Cu2Bi2YO4Se2 [I4/mmm] by r²SCAN => lightness (L*) 56, CIELAB red-green coordinate a* -2, CIELAB b* 0.00, chroma (C*_ab) 2
Ba2SrGa2 [P-3m1] by r²SCAN => lightness (L*) 80, CIELAB red-green coordinate a* -2, CIELAB b* 3, chroma (C*_ab) 4
In3Rh2RuMg3 [P-62m] by r²SCAN => lightness (L*) 78, CIELAB red-green coordinate a* 2, CIELAB b* 1, chroma (C*_ab) 2
Au2ZnGeTe4 [I-42m] by r²SCAN+rVV10 => lightness (L*) 66, CIELAB red-green coordinate a* -4, CIELAB b* -4, chroma (C*_ab) 6